Ca3Zn2Ga9 (space group C2/m), In substituting for Ga (12-fold site), 1 in 18 / SCAN+rVV10 / DOS within ~0.4 eV of E_F 0.317 states/eV per atom
(010)-oriented monoclinic ZnGePAs surface (space group Cc, no. 9), thickness t = 3.9 Å / r²SCAN+D3(BJ) / surface energy per unit area 0.78 J/m2
rhombohedral InNiO3 (space group R3c, no. 161), Sn_{Ni}, 1/8 substitution / mBEEF / largest local spin magnetic moment μ_spin 1.374 μB
triclinic In7P4As3 (space group P1, no. 1), Si_{P} (site 4 of 4), 1/8 substitution / r²SCAN+SOC / calculated largest gap near E_F 0.482 eV / calculated energy gap between occupied and unoccupied states 0.000 eV
(101)-oriented tetragonal HfAgGe2 surface (space group P4/nmm, no. 129), thickness t = 7.1 Å / SevenNet-l3i5 (machine-learned potential) / surface energy per unit area 1.22 J/m2
(010)-oriented orthorhombic Ca2ZrO4 surface (space group Pbam, no. 55), thickness t = 9.8 Å / HSEsol / electron affinity χ 1.15 eV
rhombohedral BeHg6Te7 (space group R3, no. 146), Zn_{Hg} (site 1 of 2), 1/12 substitution / r2SCAN / cell parameter a 11.96 Å / lattice constant c 11.09 Å / average nearest-neighbor distance at the 4-coordinate dopant site 2.670 Å / volumetric strain based on volume per atom -1.601 %
Mn5B2Ge (space group Fmmm), S substituting for B, 1 in 8 / PET-OMat-S (machine-learned potential) / substitutional energy 1.25 eV
triclinic CoAl6 (space group P-1, no. 2) / r2SCAN / volume per atom 15.0 Å^3/atom
A15 Ta3Au, vanadium atom occupying an Au lattice site, 12.5% V-doped / r2SCAN / DOS within ~0.4 eV of E_F 0.967 states/eV per atom
BaZrWN4 (space group P21/m), neutral Zr vacancy, 28-atom cell / MS-PBEl (remark: doubtful) / calculated largest gap near E_F 0.769 eV
Ta3V2N5 (space group P-6m2) / rev-vdW-DF2 / DOS within ~0.4 eV of E_F 0.131 states/eV per atom
tetragonal BaSrCa2Sb2O (space group I4mm, no. 107) / PBEsol / conduction-band effective mass 0.14 m₀
(010)-oriented monoclinic PtNiCu2Al6 surface (space group Cm, no. 8), thickness t = 8.3 Å / r2SCAN / mean NN distance 2.430 Å / extent of the slab's atomic coordinates along the surface normal 6.380 Å / shortest interatomic distance 2.329 Å
akimotoite (magnesium metasilicate) (space group R-3, no. 148), Hf_{Mg}, 1/14 substitution / PBEsol (remark: doubtful: differences from other cells or methods may come from unequal k-meshes, smearings or other settings) / largest local spin magnetic moment μ_spin 0.729 μB
cubic Ba4TeSe3 (space group Im-3m, no. 229) / PBEsol (remark: doubtful: the cell and its end members may not have kept one structure) / ΔE_mix vs. Pm-3m BaTe and Pm-3m BaSe 26.67 meV/atom